Computed values

At the r2SCAN level, Ta_Ge in germanium-I (charge +1, Ta relaxed off the site, like an interstitial beside a vacancy) shows an on-site force constant of Ta (softest direction) of 11.2 eV/Å², an on-site force constant of Ta (intermediate direction) of 13.7 eV/Å² and an on-site force constant of Ta (stiffest direction) of 15.6 eV/Å².
According to PBEsol, the band of the antisymmetric N-H stretch of NH2 bonded to Si (the higher in wavenumber of 2 such; one mode per cell) at the reacting site before the step N-H* + Hf(NMe2)4 → N-Hf(NMe2)3* + HNMe2 on amorphous Si3N4 surface terminated with 4.3 NH2 and 4.3 NH groups per nm² (1.2 nm² cell) (remark: one small patch, and a learned potential made the glass) has a mean length of the stretching bonds of 1.022 Å.